First-principles data

With HSE06-D3(BJ)//r2SCAN+rVV10, we obtain for the etch step (*Si)2(*SiCl)SiCl + HCl(g) → (*Si)(*SiCl)SiCl2 + *SiH (HCl breaking the Si-Si back bond; biaxially strained by +2%) on Si(100)-(2×1), with one Cl on each dimer atom (1.23 nm² cell) (remark: r2SCAN+rVV10 missed its lab check on barriers) an activation energy Ea with respect to the adsorbed reactant state of 1.56 eV, a transition-state energy relative to the separated reactants of 1.40 eV, a reverse activation barrier of 1.33 eV and an overall forward barrier (maximum energy rise between any two states in reaction order) of 1.56 eV. With rev-vdW-DF2//r2SCAN+rVV10, we obtain for the reaction N-H* + SiMe3(OMe) → N-SiMe3* + MeOH (first ligand exchange) on β-Si3N4(0001) surface with 6.0 NH2/nm² and 6.0 NH/nm² (surface supercell of 1.50 nm²) (remark: r2SCAN+rVV10 missed its lab check on barriers) an energy barrier measured from the adsorbed state of 1.37 eV, a transition-state energy relative to the separated reactants of 0.93 eV, a reverse barrier height with respect to the products in their adsorbed state of 0.90 eV and an overall energy barrier including desorption (largest rise from any state to a later one) of 1.37 eV. Calculations on the ligand transfer F* + SnCl4 → Cl* + SnFCl3, which hands Cl to a top Al atom (originally bonded to 5 F) on five-coordinate site of α-AlF3(01-12) (cell area 1.92 nm²) with HSE06-D3(BJ)//r2SCAN+rVV10 (remark: r2SCAN+rVV10 missed its lab check on barriers; no saddle was found; the ligand ends on another atom) yield an energy barrier from the adsorbed state of 1.98 eV. With HSE06-D3(BJ)//r2SCAN+rVV10, we obtain for the reaction O-H* + Ru(EtCp)2 → O-Ru(EtCp)* + EtCpH (Ru(EtCp)2 = bis(ethylcyclopentadienyl)ruthenium) on methylated amorphous SiO2 (a model of SiOCH), with 2.8 Si-CH3 and 1.4 OH per nm² (1.45 nm² cell) (remark: r2SCAN+rVV10 missed its lab check on barriers; a higher saddle may lie on the way; one patch of a glass that a learned potential made; the slab may have a lower form) a reaction barrier from the adsorbed state of 2.21 eV and a transition-state energy relative to the separated reactants of 1.24 eV.